DFT results

r2SCAN run on CoMnS4 (P2_1/c, No. 14) finished: ρλ product along the least favorable axis = 113 ×10⁻¹⁶ Ω m², spin polarisation of the current = 100 %
r2SCAN run on Ag2Ba8PdPt (P2/m, No. 10) finished: ρλ product along the least favorable axis = 61.2 ×10⁻¹⁶ Ω m²
r2SCAN run on ScOs3B4 (Cmcm) finished: ρλ product along the least favorable axis = 330 ×10⁻¹⁶ Ω m²
r2SCAN run on CaPd2Zn3 (P6/mmm, No. 191) finished: ρλ product along the least favorable axis = 13.8 ×10⁻¹⁶ Ω m²
r2SCAN run on Mo5Sb4 (I4/m, No. 87) finished: ρλ product along the least favorable axis = 33.0 ×10⁻¹⁶ Ω m²
r2SCAN+rVV10 run on La2MgBi5 (Cmmm) finished: ρλ product along the least favorable axis = 22.9 ×10⁻¹⁶ Ω m²
r2SCAN run on Ge4Ni2Y3 (C2/m, No. 12) finished: ρλ product along the least favorable axis = 40.9 ×10⁻¹⁶ Ω m²
r2SCAN run on Cl6LiNaRh (P-31c, No. 163) finished: ρλ product along the least favorable axis = 91.2 ×10⁻¹⁶ Ω m², spin polarisation of the current = -100 %
r2SCAN run on CuRu5V4 (P4/mmm, No. 123) finished: ρλ product along the least favorable axis = 45.8 ×10⁻¹⁶ Ω m², spin polarisation of the current = 5 %
r2SCAN run on LaScSn (P4/nmm) finished: ρλ product along the least favorable axis = 46.4 ×10⁻¹⁶ Ω m², spin polarisation of the current = 61 %
r2SCAN run on SnTi6Zn5 (Cmmm, No. 65) finished: ρλ product along the least favorable axis = 89.8 ×10⁻¹⁶ Ω m²
r2SCAN run on AuCu3La2Sn4 (P-4m2, No. 115) finished: ρλ product along the least favorable axis = 24.7 ×10⁻¹⁶ Ω m²
r2SCAN run on YbNiGa4 (Cmcm) finished: ρλ product along the least favorable axis = 31.0 ×10⁻¹⁶ Ω m²
r2SCAN run on LaSi3Zn4 (P4/mmm, No. 123) finished: ρλ product along the least favorable axis = 47.7 ×10⁻¹⁶ Ω m²
r2SCAN run on CaGe3Rh6Si (P-6m2, No. 187) finished: ρλ product along the least favorable axis = 20.5 ×10⁻¹⁶ Ω m²
r2SCAN run on Cd2GaPt (P6_3/mmc, No. 194) finished: ρλ product along the least favorable axis = 51.4 ×10⁻¹⁶ Ω m²